Q: What does MACE-MPA-0 (machine-learned potential) give for Al$_{2}$O$_{5}$Zr [Cmcm]?
A: The Hill shear modulus is 72.39 GPa, the polycrystalline Young's modulus (Hill) is 187.6 GPa, the Poisson's ratio from the Hill-averaged bulk and shear moduli is 0.296, the polycrystalline longitudinal elastic wave velocity v$_{l}$ is 7.856 km/s, the shear sound speed (polycrystalline) is 4.231 km/s and the Debye temperature from elastic constants is 622.0 K.

Q: What does PBEsol give for AlAsIn$_{3}$P$_{3}$ [R3m] (remark: without LO-TO splitting)?
A: The ω$_{max}$(Γ) is 389 cm-1.

Task: estimate the PBEsol result for MoTa$_{4}$W [Amm2].
Answer: atomic volume 16.8 A^3/atom

Q: What does RPA@r²SCAN give for MoNi$_{5}$ [P$\bar{6}$2m]?
A: The heat of formation is -0.02 eV atom⁻¹.